Simulation summary

crystal & case & method & remark & result \\
\hline
amorphous SiO2 with 4.1 OH per nm² & inhibitor layer of pyridine (bound by pyridine → pyridine*), 1.45 nm² cell & optB88-vdW//r2SCAN+rVV10 & r2SCAN+rVV10 missed its lab check on layers' densities and losses; one patch of a glass that a learned potential made; the slab has a lower form; this layer may not form & reaction energy per added molecule from 0 to 0.7 per nm² -1.32 eV; reaction energy per added molecule from 0.7 to 1.4 per nm² -1.02 eV \\
clean Ru(0001) surface & inhibitor layer of 1-octanethiol (bound by OctSH → C8H17S* + ½ H2), 1.57 nm² cell & RPBE//r2SCAN+rVV10 & r2SCAN+rVV10 missed its lab check on layers' densities and losses & reaction energy per added molecule from 3.8 to 4.4 per nm² -0.62 eV; reaction energy per added molecule from 4.4 to 5.1 per nm² 0.42 eV; reaction energy per added molecule from 5.1 to 5.7 per nm² -0.41 eV; reaction energy per added molecule from 5.7 to 6.3 per nm² 8.20 eV \\
bare Ir(111) surface & ordered monolayer of the thiol C18H38S (R-SH → RS* + ½ H2, R = octadecyl) & rev-vdW-DF2 & not checked against measurements; a thicker slab probably binds a little more strongly; a small difference, which magnifies errors & reaction energy per additional molecule as coverage goes from 3.93 to 4.49 nm⁻² (negative if favourable) -2.7 eV; reaction energy per additional molecule as coverage goes from 4.49 to 5.24 nm⁻² (negative if favourable) -1.6 eV \\
clean monoclinic HfO2(001) & ordered monolayer of the thiol C11H24S (R-SH → RS* + H*, R = undecyl, H* on a surface anion) & rev-vdW-DF2 & not checked against measurements; a small difference, which magnifies errors; at one density or more, includes a rearrangement of the surface & reaction energy per additional molecule as coverage goes from 2.53 to 3.79 nm⁻² (negative if favourable) -2.4 eV \\
amorphous WO3 with 4.1 OH per nm² (a model of tungsten's native oxide) & inhibitor layer of acetylacetone (enol) (bound by Hacac → C5H7O2* + H*), 1.46 nm² cell & ωB97M-V//r2SCAN+rVV10 & r2SCAN+rVV10 missed its lab check on layers' densities and losses; one more molecule would fit; one patch of a glass that a learned potential made; this layer may not form & reaction energy per added molecule from 0 to 0.7 per nm² -1.26 eV; reaction energy per added molecule from 0.7 to 1.4 per nm² -0.08 eV \\
clean TiN(100) & inhibitor layer of imidazole (bound by imidazole → C3H3N2* + ½ H2), 1.78 nm² cell & RPBE//r2SCAN+rVV10 & r2SCAN+rVV10 missed its lab check on layers' densities and losses & reaction energy per added molecule from 3.9 to 4.5 per nm² 0.57 eV \\
amorphous Al2O3 with 7.2 OH per nm² & inhibitor layer of pinacolborane (bound by HBpin + H* → BC6H12O2* + H2), 1.11 nm² cell & optB88-vdW//r2SCAN+rVV10 & r2SCAN+rVV10 missed its lab check on layers' densities and losses; one patch of a glass that a learned potential made; the slab has a lower form & reaction energy per added molecule from 0 to 0.9 per nm² -1.78 eV; reaction energy per added molecule from 0.9 to 1.8 per nm² -2.01 eV; reaction energy per added molecule from 1.8 to 2.7 per nm² -1.67 eV; reaction energy per added molecule from 2.7 to 3.6 per nm² -0.89 eV \\
clean Mo(110) surface & inhibitor layer of CF3COOH (bound by CF3COOH → C2OF3* + O* + ½ H2), 1.54 nm² cell & rev-vdW-DF2//r2SCAN+rVV10 & r2SCAN+rVV10 missed its lab check on layers' densities and losses; the first product reacted further & reaction energy per added molecule from 3.9 to 4.6 per nm² -1.07 eV \\
β-phase Si3N4(0001) (areal densities: OH 6.0 nm⁻², NH 6.0 nm⁻²) & ordered monolayer of the silanetriol C11H26O3Si (O-H* + R-Si(OH)3 → O-Si(OH)2R* + H2O, R = undecyl) & optB88-vdW on rev-vdW-DF2 geometries & not checked against measurements; the silanes aren't cross-linked; a small difference, which magnifies errors & reaction energy per additional molecule as coverage goes from 2.00 to 4.00 nm⁻² (negative if favourable) -1.1 eV \\
bare Cu(111) & ordered monolayer of the thiol C6H6S (R-SH → RS* + ½ H2, R = phenyl) & optB88-vdW on rev-vdW-DF2 geometries & not checked against measurements; without the metal adatoms that real thiolates bind; a small difference, which magnifies errors & reaction energy per additional molecule as coverage goes from 3.64 to 4.55 nm⁻² (negative if favourable) -1.2 eV; reaction energy per additional molecule as coverage goes from 4.55 to 5.21 nm⁻² (negative if favourable) 0.5 eV \\
bare W(110) surface & ordered monolayer of the alkyne C20H38 (R-C≡CH → RCC* + ½ H2, R = octadecyl) & BEEF-vdW on rev-vdW-DF2 geometries & not checked against measurements; a small difference, which magnifies errors & reaction energy per additional molecule as coverage goes from 3.54 to 4.04 nm⁻² (negative if favourable) -1.8 eV; reaction energy per additional molecule as coverage goes from 4.04 to 4.72 nm⁻² (negative if favourable) -5.5 eV \\
amorphous TiO2 with 4.1 OH per nm² & inhibitor layer of acetic acid (bound by AcOH + OH* → C2H3O2* + H2O), 1.46 nm² cell & HSE06-D3(BJ)//r2SCAN+rVV10 & r2SCAN+rVV10 missed its lab check on layers' densities and losses; one patch of a glass that a learned potential made & reaction energy per added molecule from 0 to 0.7 per nm² -0.73 eV; reaction energy per added molecule from 0.7 to 1.4 per nm² -0.33 eV; reaction energy per added molecule from 1.4 to 2 per nm² -0.12 eV; reaction energy per added molecule from 2 to 2.7 per nm² -0.16 eV; reaction energy per added molecule from 2.7 to 3.4 per nm² -0.06 eV; reaction energy per added molecule from 3.4 to 4.1 per nm² 0.10 eV \\
Cu2O(100) with 5.6 bridging OH per 100 Å² (model for the native oxide on copper) & inhibitor layer of butanal (bound by butanal → C4H8O*), 1.43 nm² cell & rev-vdW-DF2//r2SCAN+rVV10 & r2SCAN+rVV10 missed its lab check on layers' densities and losses; sensitive to the site; this layer may not form & reaction energy per added molecule from 4.2 to 4.9 per nm² -0.23 eV; reaction energy per added molecule from 4.9 to 5.6 per nm² 0.33 eV \\
bare Co(0001) & ordered monolayer of the sulfonic acid C8H18O3S (R-SO3H → RSO3* + ½ H2, R = octyl) & rev-vdW-DF2 & not checked against measurements; a small difference, which magnifies errors & reaction energy per additional molecule as coverage goes from 3.17 to 3.81 nm⁻² (negative if favourable) -1.7 eV; reaction energy per additional molecule as coverage goes from 3.81 to 4.76 nm⁻² (negative if favourable) -2.1 eV \\